Calculated properties

Calculations on O solute at the Σ3 (112)[1-10] STGB in fcc Ir (most stable interstitial site, one solute atom per 0.72 nm²) with r²SCAN (remark: this method missed its lab check) yield an energy of the segregated solute minus that of the solute on a substitutional site in bulk Ir of -0.66 eV. With r²SCAN, we obtain for F at the Ir/TiN coincidence phase boundary with (111) planes facing each other and Ti-terminated TiN (substituting on the most open Ir site, one solute atom per 1.02 nm², matched at 16:13 surface cells, rotated by 13.9°, TiN strained by 0.8% and 0.8%) (remark: not checked against measurements; an idealized interface, with no sites tried inside the TiN; the solute relaxes over 1 Å off that site) an energy of the segregated solute minus that of the solute on a substitutional site in bulk Ir of -2.70 eV.